Simulation summary

We ran DFT-PBEsol on a random distribution of Cu on the Al sublattice of cubic ScAl3 (space group #221) (5.8 defects per 100 lattice sites, i.e. 8% of the Al sublattice) and found that its atomic RMSD from ideal lattice sites is 0.06 Å and its largest principal strain against the perfect crystal at equal volume, in any cell, uncertain by up to 2 points is 0.2 %.
We ran DFT-PBEsol on a random distribution of Rh on the Ta sublattice of cubic Ta (space group #229) (defect-to-lattice-site ratio 12.0:100) and found that its atomic RMSD from ideal lattice sites is 0.05 Å and its largest principal strain against the perfect crystal at equal volume, in any cell, uncertain by up to 2 points is 0.2 %.
We ran DFT-PBEsol on a random distribution of Cl on the Ni sublattice of cubic AlNi (space group #221) (6.1 defects per 100 lattice sites, i.e. 12% of the Ni sublattice) (remark: many defects may have changed form on relaxing) and found that its atomic RMSD from ideal lattice sites is 0.28 Å and its largest principal strain against the perfect crystal at equal volume, in any cell, uncertain by up to 2 points is 2.1 %.